Calculations on As substituting for Ir in IrAl3 (P63/mmc) (25% As) with r²SCAN yield a ⟨d⟩ from the doped site to its 11 NNs of 3.270 angstrom and a volume change per atom of 8.966 %.